First-principles data

niobium-doped GeO₂ in the rutile (P42/mnm) structure (Nb on 6.25% of Ge sites, 2.2×10²¹ Nb atoms per cm³), without spin-orbit coupling, periodic arrangement of neutral dopant atoms, undoped bulk r2SCAN cell dimensions by LAK on r²SCAN geometries (remark: not checked against measurements) -> theoretical centroid of the majority-spin Nb d-derived in-gap level, measured from the valence band maximum 2.43 eV, theoretical bottom of the Nb d level in the majority-spin channel within the bandgap, relative to the valence band maximum 2.34 eV, theoretical maximum energy of the majority-spin Nb d-derived gap states above the VBM 2.50 eV, occupancy of the majority-spin Nb d-like gap state 100 %, share on Nb of the majority-spin Nb d level in the gap 80 %